First-principles data

Within HISS, an isolated sheet of ZrSnTeS3 is found to have a calculated band gap of 0.00 eV.
hexagonal barium platinate in P63/mmc (on the lattice of BaNiO3) was studied in DD-r2SCANH, where its calculated smallest direct gap equals 2.400 eV.